First-principles data

compound & system & theory & remark & result \\
\hline
reactant complex of the gas-phase protolysis Cu(Me-amd) + HCOOH → Cu(HCOO) + HMe-amd & singlet; HMe-amd: N,N'-dimethylacetamidine, Me-amd: N,N'-dimethylacetamidinate & ωB97X-D3(BJ) & - & copper–nitrogen distance for the bond that the reaction cleaves 1.85 Å; Mayer bond order of the Cu–N bond broken in the reaction 0.78; hydrogen–oxygen distance for the bond that the reaction cleaves 0.98 Å; Mayer bond order of the H–O bond broken in the reaction 0.90; copper–oxygen distance for the bond that the reaction forms 1.93 Å; bond order (Mayer) of the Cu–O bond formed on going from reactants to products 0.45 \\
gaseous Cu(NH3)⁻ & singlet, anion of: amminecopper & ωB97X-D3(BJ) & the ion is at best metastable & R_Cu–N 2.277 Å \\
gas-phase silylation Cu(Me-amd) + SiH4 → Cu(SiH3) + HMe-amd & HMe-amd: N,N'-dimethylacetamidine, Me-amd: N,N'-dimethylacetamidinate & ωB97X-D3(BJ) & - & distance between the Cu and N atoms of the reacting bond in the first reactant 2.03 Å; Mayer bond order of the reacting Cu-N bond in the first reactant 0.94; atomic charge of Cu in the first reactant from Hirshfeld population analysis 0.38 e; H–Si bond length (reacting bond, second reactant) 1.48 Å; H–Si Mayer bond order in the second reactant (reacting bond) 0.96 \\
product complex of the gas-phase protolysis Cu(Me-amd) + CH3OH → Cu(CH3O) + HMe-amd & singlet; HMe-amd: N,N'-dimethylacetamidine, Me-amd: N,N'-dimethylacetamidinate & ωB97X-D3(BJ) & - & copper–nitrogen distance for the bond that the reaction cleaves 1.90 Å; Mayer bond order of the Cu–N bond broken in the reaction 0.61; hydrogen–oxygen distance for the bond that the reaction cleaves 5.49 Å; Mayer bond order of the H–O bond broken in the reaction 0.00; copper–oxygen distance for the bond that the reaction forms 1.80 Å; bond order (Mayer) of the Cu–O bond formed on going from reactants to products 0.84 \\
the product complex of the gas-phase protolysis Cu(Me-amd) + HI → CuI + HMe-amd & singlet; HMe-amd: N,N'-dimethylacetamidine, Me-amd: N,N'-dimethylacetamidinate & ωB97X-D3(BJ) & - & copper–nitrogen distance for the bond that the reaction cleaves 1.93 Å; Mayer bond order of the Cu–N bond broken in the reaction 0.58; hydrogen–iodine distance for the bond that the reaction cleaves 6.21 Å; Mayer bond order of the H–I bond broken in the reaction 0.00; copper–iodine distance for the bond that the reaction forms 2.39 Å; bond order (Mayer) of the Cu–I bond formed on going from reactants to products 0.99 \\
reactant complex of the gas-phase ligand exchange Cu(Me-amd) + Si2H6 → CuH + CH3NC(CH3)N(CH3)SiH2SiH3 & singlet; Me-amd: N,N'-dimethylacetamidinate & ωB97X-D3(BJ) & - & copper–nitrogen distance for the bond that the reaction cleaves 1.99 Å; Mayer bond order of the Cu–N bond broken in the reaction 1.06; silicon–hydrogen distance for the bond that the reaction cleaves 1.49 Å; Mayer bond order of the Si–H bond broken in the reaction 0.93; copper–hydrogen distance for the bond that the reaction forms 2.87 Å; bond order (Mayer) of the Cu–H bond formed on going from reactants to products 0.00 \\
the transition state of the gas-phase ligand exchange Cu(Me-amd) + AlCl3 → CuCl + Al(Me-amd)Cl2 & singlet path, step 2 of 2; Me-amd: N,N'-dimethylacetamidinate & ωB97X-D3(BJ) & - & copper–nitrogen distance for the bond that the reaction cleaves 2.07 Å; Mayer bond order of the Cu–N bond broken in the reaction 0.36; aluminum–chlorine distance for the bond that the reaction cleaves 2.26 Å; Mayer bond order of the Al–Cl bond broken in the reaction 0.76; copper–chlorine distance for the bond that the reaction forms 2.33 Å; bond order (Mayer) of the Cu–Cl bond formed on going from reactants to products 0.46 \\
gas-phase ligand exchange Cu(Me-amd) + BH3 → CuH + BH2N(C(CH3)(NCH3))(CH3) & Me-amd: N,N'-dimethylacetamidinate & ωB97X-D3(BJ) & - & distance between the Cu and N atoms of the reacting bond in the first reactant 2.03 Å; Mayer bond order of the reacting Cu-N bond in the first reactant 0.94; atomic charge of Cu in the first reactant from Hirshfeld population analysis 0.38 e; B–H bond length (reacting bond, second reactant) 1.20 Å; B–H Mayer bond order in the second reactant (reacting bond) 0.98; boron partial charge in reactant 2 (Hirshfeld scheme) 0.18 e \\